First-principles data

r2SCAN gives intermetallic La2Ag6AlGa3 (#187) (lattice fixed to that of Sr2Ag6AlGa3) a DOS within ~0.4 eV of EF of 0.551 states/eV per atom.

WC predicts that InAl2GaP2Bi2 (Amm2) has a DOS within ~0.4 eV of EF of 0.096 states/eV per atom.

LDA predicts that intermetallic Mo3Co (#223) has a DOS within ~0.4 eV of EF of 1.222 states/eV per atom, a spin polarisation in the vicinity of the Fermi level of -10.03 % and a largest single-site spin moment (m_max) of 0.656 μ_B.

rVV10 predicts that ZrTe2Cl2 (C2/m) has a DOS within ~0.4 eV of EF of 0.205 states/eV per atom and a max. Γ phonon freq. (computed cell) of 268.9 cm-1.

BLYP gives Ti2AlC (R3m) a DOS within ~0.4 eV of EF of 0.452 states/eV per atom.

r2SCAN predicts that intermetallic MnCo2In3 (#123) has a DOS within ~0.4 eV of EF of 0.723 states/eV per atom, a spin polarisation in the vicinity of the Fermi level of -52.71 % and a largest single-site spin moment (m_max) of 3.887 μ_B.

HSE06 gives ordered Zr1.5Ti0.5N (#38) a DOS within ~0.4 eV of EF of 0.367 states/eV per atom, a max. Γ phonon freq. (computed cell) of 568.0 cm-1 and an energy of mixing ΔE_mix (reference states: Zr2N and Ti2N, both in space group Pnnm) of 41.65 meV per atom.

LAK predicts that intermetallic Ca6MgCd3In2 (#107) (lattice fixed to that of Ca6MgCd3Al2) has a DOS within ~0.4 eV of EF of 0.520 states/eV per atom.

PBEsol gives Fe6Co3Si2Ge (#12) (remark: doubtful: it relaxed to a cell whose proportions differ from the given one's by over 8%) a DOS within ~0.4 eV of EF of 0.974 states/eV per atom, a spin polarisation in the vicinity of the Fermi level of -41.81 %, a max. Γ phonon freq. (computed cell) of 353.5 cm-1, a largest single-site spin moment (m_max) of 2.163 μ_B and an energy of mixing ΔE_mix (reference states: Fe2CoGe and Fe2CoSi, both in space group P4/mmm) of 2.508 meV per atom.

SCAN+rVV10 predicts that Ag4SiGeSe6 (#8) (lattice fixed to that of Ag4SiGeS6) has a DOS within ~0.4 eV of EF of 0.065 states/eV per atom.

HSE06 gives intermetallic Zr2Mo (#69) a DOS within ~0.4 eV of EF of 1.037 states/eV per atom.

LDA predicts that intermetallic TiPd (#123) has a DOS within ~0.4 eV of EF of 1.299 states/eV per atom.

LDA predicts that IrInO4 (iridium indium oxide) (#14) has a DOS within ~0.4 eV of EF of 0.537 states/eV per atom.

r2SCAN predicts that TiN (titanium nitride) (#63) (lattice fixed to that of MoN) has a DOS within ~0.4 eV of EF of 0.595 states/eV per atom.

r2SCAN gives intermetallic WNb2Al9 (#69) a DOS within ~0.4 eV of EF of 0.310 states/eV per atom.

r2SCAN predicts that Zr2TaNbGe2 (zirconium tantalum niobium germanide) (#71) has a DOS within ~0.4 eV of EF of 0.483 states/eV per atom.